First-principles data

Calculations on an interstitial O$_{2}$ molecule in a-InZnO with In:Zn = 5:1 (at a site beside a void where it rests at charge 0 as a triplet O2 molecule, with O bonded to In at 2.37 Å, In at 2.44 Å, and O bonded to no metal, Fermi level at the conduction band minimum, against O2 gas) with r²SCAN (remark: a learned potential made the glass; not checked against measurements, and a related check on crystals missed; without dispersion; one site in one model) yield a formation energy (charge 0) of 0.66 eV.
Calculations on CHC adsorbed on Ru(0001) precovered with 3.9 N per nm² (1.02 nm² cell) with rev-vdW-DF2 (remark: this method missed its lab check on clean surfaces; the layer rearranges into a higher form than its reference, and a lower one may exist; the search may have missed a lower arrangement of the layer) yield a formation energy (against CH4(g) and H2(g)) of 2.62 eV and a change in adsorption energy from the clean surface (positive if weaker) of 0.78 eV.
With HSE06, we obtain for one F atom replacing one O atom in a-InGaZnO$_{4}$ cooled at a rate of 3 K ps⁻¹ (at an O site originally bonded to Ga at 1.85 Å, Zn at 1.97 Å, Zn at 2.14 Å, In at 2.21 Å, Fermi level at the conduction band minimum, against ½F2 and ½O2) (remark: a learned potential made the glass; not checked against measurements; one site in one model; includes a lasting rearrangement of the glass) a formation energy (charge -1) of 1.04 eV.
Calculations on chain-C6 adsorbed on Ru/Si-terminated CsCl-type RuSi(110) (chain-C6: a chain of bare carbon atoms) with r2SCAN+rVV10//rev-vdW-DF2 (remark: the same calculation in rev-vdW-DF2 missed its lab check) yield a formation energy (against CH4(g) and H2(g)) of 13.04 eV.
Calculations on an interstitial N2 molecule in amorphous In-Ga-Zn oxide (In:Ga:Zn = 2:1:3) (at a site beside a void where it rests at charge 0 as an N2 molecule, with N bonded to no metal, and N bonded to no metal, Fermi level at the conduction band minimum, against N2 gas) with HSE06 (relaxed in HSE06) (remark: a learned potential made the glass; not checked against measurements; without dispersion; one site in one model) yield a formation energy (charge 0) of 0.91 eV.
With HISS, we obtain for interstitial H near the interface of SiO2 on Si(001) under 1.5% biaxial compression (5.7 Å into the amorphous SiO2 from interface 1, bonded to 1 O at charge +1, bonded to 1 Si at charge -1, Fermi level at the VBM of Si, against H2 molecules) (remark: one site in one model; not checked against measurements) a formation energy (charge +1) of 0.77 eV, a formation energy (charge 0) of 2.44 eV and a formation energy (charge -1) of 2.99 eV.
With HSE06 (relaxed in HSE06), we obtain for an interstitial H$_{2}$ molecule in a-InGaO with In:Ga = 3:1 (mean over sites beside voids, Fermi level at the conduction band minimum, against H2 gas) (remark: a learned potential made the glass; not checked against measurements) a formation energy (charge 0, where H2 stays whole) of 0.34 eV.
Calculations on oxygen interstitial defect in a-In-Zn-O, In/Zn = 1/2 (at a site where it rests at charge 0 as a peroxide ion, with O bonded to Zn at 1.94 Å, In at 2.29 Å, In at 2.55 Å, and O bonded to Zn at 1.99 Å, In at 2.18 Å, Fermi level at the conduction band minimum, against ½O2) with HSE06 (remark: a learned potential made the glass; not checked against measurements, and a related check on crystals missed; one site in one model) yield a formation energy (charge 0) of 0.97 eV and a formation energy (charge -2) of -1.31 eV.
Calculations on oxygen vacancy near the a-HfO$_{2}$/a-InGaZn$_{4}$O$_{7}$ interface (1.8 Å into the amorphous HfO2 from interface 2, at a site bonded to 3 Hf, Fermi level at the VBM of amorphous InGaZn4O7, against O2 molecules) with HSE06 (remark: one site in one model; the defect moves or rebonds away from this site; a lower structure may be missing; not checked against measurements) yield a formation energy (charge +2) of -2.82 eV.
Calculations on an O$_{2}$ molecule at an interstitial site in amorphous InGaZnO with an In:Ga:Zn ratio of 1:3:6 (at a site beside a void where it rests at charge 0 as a triplet O2 molecule, with O bonded to Zn at 2.32 Å, and O bonded to no metal, Fermi level at the conduction band minimum, against O2 gas) with HSE06 (remark: a learned potential made the glass; not checked against measurements, and a related check on crystals missed; without dispersion; one site in one model; includes a lasting rearrangement of the glass) yield a formation energy (charge -2) of -0.79 eV.
Calculations on H_i near the SiO$_{2}$/Si$_{0.75}$Ge$_{0.25}$(001) interface, Si$_{0.75}$Ge$_{0.25}$ coherently strained to Si (5.4 Å into the amorphous SiO2 from interface 1, bonded to 1 O at charge +1, bonded to 1 Si at charge -1, Fermi level at the VBM of Si0.75Ge0.25, against H2 molecules) with HISS (remark: one site in one model; not checked against measurements) yield a formation energy (charge +1) of 1.32 eV and a formation energy (charge 0) of 2.28 eV.
With HSE06, we obtain for F_i defect in amorphous In-Ga-Zn oxide, cation ratio In:Ga:Zn = 1:1:2 (at a site where it rests at charge -1 as a fluoride ion, with F bonded to In at 2.14 Å, In at 2.17 Å, Fermi level at the conduction band minimum, against ½F2) (remark: a learned potential made the glass; not checked against measurements; one site in one model) a formation energy (charge -1) of -3.44 eV.
Calculations on Ni(111) with adsorbed SiHCl$_{2}$ with RPBE//rev-vdW-DF2 (remark: the same calculation in rev-vdW-DF2 missed its lab check; some starts fell apart, so it may be short-lived) yield a formation energy (against HCl(g), SiH4(g) and H2(g)) of -1.73 eV.
With HISS, we obtain for interstitial H near the interface of Al2O3 on GaN(0001) (5.1 Å into the amorphous Al2O3 from interface 1, the Ga face, (0001), of GaN against Al2O3, bonded to 1 O at charge +1, bonded to 1 Al at charge -1, Fermi level at the VBM of GaN, against H2 molecules) (remark: one site in one model; not checked against measurements) a formation energy (charge -1) of 3.86 eV.
Calculations on CH$_{2}$C(CH$_{2}$)NH(ads) on CoSi$_{2}$(111) with Si termination with r2SCAN+rVV10//rev-vdW-DF2 (remark: the same calculation in rev-vdW-DF2 missed its lab check) yield a formation energy (against CH4(g), NH3(g) and H2(g)) of 2.72 eV.
Calculations on a substitutional fluorine impurity (F_O) in an amorphous oxide of In and Ga in the atomic ratio 1:2 (at an O site originally bonded to Ga at 1.83 Å, In at 2.06 Å, In at 2.15 Å, Fermi level at the conduction band minimum, against ½F2 and ½O2) with DD-PBE0 (remark: a learned potential made the glass; not checked against measurements; one site in one model) yield a formation energy (charge +1) of 0.33 eV and a formation energy (charge -1) of -0.49 eV.
Calculations on the self-trapped-hole peroxide state (q = +2) in a-In-Ga-Zn-O with In:Ga:Zn = 1:3:2 (on atoms within a few Å of an O site at the top of the valence band, originally bonded to Zn at 1.93 Å, Zn at 2.07 Å, In at 2.09 Å, Zn at 2.14 Å, Fermi level at the conduction band minimum, against the perfect film) with r²SCAN (remark: a learned potential made the glass; not checked against measurements, and a related check on crystals missed; one site in one model; the holes would rather be in the valence band) yield a formation energy (charge +2) of 3.92 eV.
Calculations on CH$_{2}$CH adsorbed on the (131) surface of C54-phase TiSi$_{2}$ with mixed Si/Ti termination (lattice parameters a < b < c) with optB88-vdW//rev-vdW-DF2 (remark: the same calculation in rev-vdW-DF2 missed its lab check) yield a formation energy (against CH4(g) and H2(g)) of 1.24 eV.
With RPBE//rev-vdW-DF2, we obtain for Mo(111) with adsorbed SiHF (remark: the same calculation in rev-vdW-DF2 missed its lab check; some starts fell apart, so it may be short-lived) a formation energy (against HF(g), SiH4(g) and H2(g)) of -2.55 eV.
With rev-vdW-DF2, we obtain for atomic H adsorbed on Si-terminated tetragonal MoSi2(112) precovered with 4.0 N(CH3)2 per nm² (1.24 nm² cell) (remark: this method missed its lab check on clean surfaces) a formation energy (against H2(g)) of -0.35 eV and a change in adsorption energy from the clean surface (positive if weaker) of 0.17 eV.
Calculations on Al(N(CH3)2)(Me-amd) adsorbed on Al/Rh-terminated RhAl(110) (Me-amd: N,N'-dimethylacetamidinate) with optB88-vdW//rev-vdW-DF2 (remark: the same calculation in rev-vdW-DF2 missed its lab check) yield a formation energy (against Al(s), CH4(g), NH3(g) and H2(g)) of 2.14 eV.
Calculations on interstitial H near the interface of HfO2/SiO2 on Si0.75Ge0.25(001) strained to Si (1.0 Å into the Si0.75Ge0.25 from interface 1, the upper (001) face of Si0.75Ge0.25 against SiO2, bonded to 2 Si at charge +1, bonded to 1 Si at charge -1, Fermi level at the VBM of Si0.75Ge0.25, against H2 molecules) with HSE06 (remark: one site in one model; not checked against measurements) yield a formation energy (charge +1) of 0.76 eV.
With rev-vdW-DF2, we obtain for Si-terminated HfSi(210) (lattice constants b < c < a) with adsorbed SiH$_{3}$SiH$_{2}$ (remark: this method missed its lab check) a formation energy (against SiH4(g) and H2(g)) of -1.87 eV.
Calculations on Al(CH$_{3}$)$_{2}$(ads) on (Al,Ni)-terminated NiAl(110) with preadsorbed Al (12.8 nm⁻²) (0.94 nm² cell) with rev-vdW-DF2 (remark: this method missed its lab check on clean surfaces; an adsorbed state may be short-lived) yield a formation energy (against Al(s), CH4(g) and H2(g)) of 0.74 eV and a change in adsorption energy from the clean surface (positive if weaker) of 0.53 eV.